Task: estimate the ωB97X-D3(BJ) result for the gas-phase ligand exchange Ru(C2H5)Cp(CO)2 + Al(CH3)3 → Ru(CH3)Cp(CO)2 + Al(C2H5)(CH3)2.
Answer: reacting Ru-C bond length in reactant 1 2.13 angstrom, MBO of the reacting Ru–C bond in reactant 1 0.91, Ru Hirshfeld charge (first reactant) 0.33 e, second reactant's reacting Al–C bond length 1.96 angstrom, Al–C Mayer bond order in the second reactant (reacting bond) 1.05 and net atomic charge of Al in the second reactant from Hirshfeld analysis 0.59 e

Task: estimate the ωB97X-D3(BJ) result for the transition state of the gas-phase protolysis Ru(C2H5)Cp(CO)2 + HCOOH → Ru(HCOO)Cp(CO)2 + C2H6 (2-step reaction in the singlet state, step 1).
Answer: d(Ru–C) for the bond broken by the reaction 2.34 angstrom, Mayer bond order of the Ru–C bond broken in the reaction 0.54, d(H–O) for the bond broken by the reaction 1.52 angstrom, Mayer bond order of the H–O bond broken in the reaction 0.26, separation of the ruthenium and oxygen atoms between which the reaction forms a bond 3.07 angstrom and Mayer bond order of the new Ru–O bond made by the reaction 0.04